1. BP, 2D sheet: r2SCANh calculated band gap 1.5 eV
2. rhombohedral InGaN<sub>2</sub> [R3m, #160]: PET-MAD-S 1.6 (machine-learned potential) volume 13 A^3/atom
3. trigonal VMoSTe<sub>3</sub> [P3m1, #156], As replacing Te (As<sub>Te</sub>) (site 2 of 3), sublattice concentration 1/12: r²SCAN D(E) averaged from about 0.4 eV below to about 0.4 eV above E<sub>F</sub> 0.257 states/eV per atom, spin polarisation in the vicinity of the Fermi level 6.76 %, M<sub>tot</sub> per cell 3.633 μ_B, highest spin moment of any atom 1.220 μ_B
4. LaMnAs, (100) thin film, approximately 8 Å thick, indexed in the unit cell of the ordered structure: GGA-PBEsol net magnetic moment μ 0.5 μB/atom
5. ilmenite NiTiO<sub>3</sub>, (0001) surface plane, 9.0 Å thick: LDA vacuum work function 5.7 eV
6. rock-salt LiBr [Fm-3m, #225], (001) surface plane, 8.3 Å thick: GGA-PBEsol surface energy 0.2 J m⁻²
7. Hf3ZrS8 [P-3m1], sheet, 1 layer: LDA EA 5.6 eV
8. dolomite-type MgCdC<sub>2</sub>O<sub>6</sub>: GGA-PBE unit cell dimension a 4.846 angstrom, lattice constant c 15.85 angstrom; vs measured: a = 4.777, c = 15.641 Å (dolomite type)
9. tetragonal MnFeNi<sub>2</sub> [I-4m2, #119], (100) surface plane, 5.3 Å thick: r²SCAN (remark: doubtful) spin polarisation in the vicinity of the Fermi level -50.32 %
10. rhombohedral InGaZnO<sub>4</sub> [R3m, #160], (11-20) surface plane, 6.6 Å thick: GGA-PBEsol average nearest-neighbour interatomic distance 1.936 angstrom, film thickness t from the outermost nuclear positions 5.240 angstrom, shortest interatomic distance d<sub>min</sub> 1.852 angstrom
11. L11 NiCu [R-3m], (10-10) surface, 3.6 Å film: GGA-PBE average nearest-neighbour interatomic distance 2.416 angstrom, film thickness t from the outermost nuclear positions 2.427 angstrom, shortest interatomic distance d<sub>min</sub> 2.347 angstrom
12. 4H-NbSe<sub>2</sub> [P-6m2, #187], 2D sheet, 2 ML: rev-vdW-DF2 D(E) averaged from about 0.2 eV below to about 0.2 eV above E<sub>F</sub> 0.864 states/eV per atom